DFT results

Within r²SCAN, from the optical spectrum, Ir₂La₆O in P2₁/c, #14 is found to have a free-carrier plasma frequency ωp of 1.62 eV.
Within r²SCAN, from the optical spectrum, IrLa₃Sn in Pnma, #62 is found to have a free-carrier plasma frequency ωp of 2.25 eV.
Within r²SCAN, from the optical spectrum, As₇Rh₁₂Sr₂ in P6̄, #174 is found to have a free-carrier plasma frequency ωp of 1.84 eV.
AgPPd₅ in P4/mmm, #123 was studied in r²SCAN, from the optical spectrum, where its free-carrier plasma frequency ωp equals 4.99 eV.
Co₃NiSi₈ in Pm3̄m, #221 was studied in r²SCAN, from the optical spectrum, where its free-carrier plasma frequency ωp equals 5.96 eV.
CaCu₄In in F4̄3m, #216 was studied in r²SCAN, from the optical spectrum, where its free-carrier plasma frequency ωp equals 5.07 eV.
A15 Nb3Ga in Pm-3n (wavelength: 520, thickness: 10) was studied in r²SCAN, from the optical spectrum, where its free-carrier plasma frequency ωp equals 4.57 eV.
Within r²SCAN, from the optical spectrum, InLi₂Pd in F4̄3m, #216 is found to have a free-carrier plasma frequency ωp of 7.34 eV.